When S-site Sn (site 1 of 2) in 4H-zinc sulfide (on 1 of 16 sublattice sites) is calculated with PET-OMat-S (machine-learned potential), the substitution energy is 4.15 eV.
When the (11-20) surface of InGa3N2As2 (P3m1) (5.4 Å film) is calculated with DFT-PBEsol, the calculated smallest direct gap is 0.829 eV.